Calculated properties

Ta3VC4 (Cmmm) | SevenNet-0 (machine-learned potential) | energy difference ΔE with respect to the P21/m ordered configuration 16.26 meV per atom
BiSbSeTe$_2$ (No. 8) | PBE+D3(BJ) | energy difference ΔE with respect to the P21/m ordered configuration 1.269 meV per atom
In$_2$SeS (No. 10) | PBE+D3 (remark: doubtful: it includes the strain energy of another functional's geometry) | energy difference ΔE with respect to the P21/m ordered configuration -0.628 meV per atom
Sn$_2$S$_3$Se (No. 10) | DFT-HSE06 (remark: doubtful: it includes the strain energy of another functional's geometry) | energy difference ΔE with respect to the P21/m ordered configuration 1.336 meV per atom
Ta$_2$ZrC$_3$ (No. 12) | DFT (LDA) (remark: doubtful: it includes the strain energy of another functional's geometry) | energy difference ΔE with respect to the P21/m ordered configuration 1.847 meV per atom
CoNi2Al3 (C2/m) | revPBE (remark: doubtful: it includes the strain energy of another functional's geometry) | energy difference ΔE with respect to the P21/m ordered configuration 9.174 meV per atom
Pt$_2$SSe$_3$ (No. 6) | r2SCAN+rVV10 (remark: doubtful: it includes the strain energy of another functional's geometry) | energy difference ΔE with respect to the P21/m ordered configuration 2.030 meV per atom
BiSbTe$_3$ (No. 160), R3m chemical order, 33% hetero-pairs | PBE+D3(BJ) | energy difference ΔE with respect to the P21/m ordered configuration 1.694 meV per atom
FeCo (No. 12) | MEAM (force field) | energy difference ΔE with respect to the P21/m ordered configuration 4.016 meV per atom